Calculated properties

| Compound | Space group | System | Theory | Ionization potential (IP) [eV] |
|---|---|---|---|---|
| LiCdSb (lithium cadmium antimonide) | P6_3mc, hexagonal | (10-10) facet | DFT-r2SCAN | 3.9 |
| TiTa2O6 (titanium tantalum oxide) | P4_2/mnm, tetragonal | (1 1 0) facet | DFT-r2SCAN | 4.1 |